Na2FrPS4 (I-42m, #121) by r²SCAN+rVV10 → average partial charge on francium by Bader partitioning 0.80 e, average partial charge on sodium by Bader partitioning 0.86 e, average partial charge on phosphorus by Bader partitioning 1.61 e, average partial charge on sulfur by Bader partitioning -1.03 e
NbO2 (I41/amd, #141) by r2SCAN → optical reflectivity R at 450 nm 19 %, optical reflectivity R at 550 nm 59 %, optical reflectivity R at 633 nm 72 %, optical reflectivity R at 650 nm 73 %
UBa2S6 (P42/nmc, #137) by r²SCAN+rVV10 → formation energy -1.78 eV/atom
Ta2Ga2Cu3CaO12 (Pn-3, #201) by r²SCAN+U → absolute local spin moment on Cu including SOC 0.69 μ_B
PtLaSb (P63mc, #186) by r²SCAN+rVV10 → ρλ product along the least favorable axis 130 ×10⁻¹⁶ Ω m²
Ni6Ca2GeC (R-3m, #166) by r2SCAN → shortest Ni–C distance 1.88 angstrom, shortest Ni–Ge distance 2.39 angstrom, shortest Ca–Ni distance 2.85 angstrom
NaSr2CrF8 (P21/c) by r²SCAN+U → elastic modulus c46 4.0 GPa
Nd2WO6 (C2/c) by r2SCAN → electron effective mass me* at 19° from c 1.9 mₑ, conduction-band effective mass 19° off the bc-plane normal 5.0 mₑ, me*[010] 9.6 mₑ
Rb4MgCl6 (R-3c) by r²SCAN+rVV10 → 4p orbital population per Rb atom (occupied states) 6.0, normalized first moment of the occupied Rb 4p projected density of states about the VBM -8.34 eV, 3p orbital population per Cl atom (occupied states) 5.8, normalized first moment of the occupied Cl 3p projected density of states about the VBM -0.78 eV
Li2TeBr6 (P-31m) by r²SCAN+rVV10 → CBM effective mass 1.00 mₑ
AlMnV2 (Immm, #71) by r2SCAN → ρλ product along the least favorable axis 32.6 ×10⁻¹⁶ Ω m²
Sr12MgZn5 (Immm) by r2SCAN → dNN(Zn–Zn) 2.56 angstrom, shortest Sr–Zn distance 3.28 angstrom, shortest Sr–Mg distance 3.76 angstrom